First-principles data

Task: estimate the DFT (r2SCAN) result for gallium aluminum nitride (GaAl₂N₃) [#139] (biaxial ε_∥ = +1.6%, (001) plane).
Answer: lattice parameter a 2.947 Å, c lattice constant 12.16 Å, density 5.212 g/cc, average nearest-neighbor distance 2.006 Å, shortest bond length from Ga to its first coordination sphere 2.060 Å and maximum distance from Ga to its first-shell neighbors 2.084 Å

Q: What does hybrid DFT (HSE06) give for CaLaSe2 [P4/mmm] (remark: doubtful: it includes the strain energy of another functional's geometry)?
A: The E_f is -2.17 eV per atom.

Task: estimate the PBEsol+SOC result for Ru₃Al intermetallic [#225].
Answer: average DOS within approximately ±0.2 eV of the Fermi level 0.992 states/eV per atom, largest atomic spin magnetic moment 0.929 μ_B and largest single-atom μ_orb (magnitude) 0.017 μ_B

In experiments on unstrained Nb2O5 (phase not stated), the band gap is 3.4 eV (approximate).
Q: What does AM05 give for Nb2O5 [C2/m] (+1.6% uniaxial strain along [100])?
A: The calculated energy gap is 2.59 eV.

Q: What does optB88-vdW give for LaNiZn intermetallic [#129]?
A: The calculated energy gap is 0.00 eV.

Q: What does DFT-PBEsol give for cadmium zinc tungsten sulfide (CdZn₃W₄S₁₆) [#3]?
A: The E_f is -0.40 eV per atom.

Task: estimate the hybrid DFT (HSE06) result for AlBAs2 [P-4m2].
Answer: lowest optical phonon frequency at Γ (imaginary shown as negative) 81.99 cm-1

Q: What does revPBE0 give for Cd₃Mg₃S₅Te [#156]?
A: The calculated minimum direct band gap is 1.780 eV.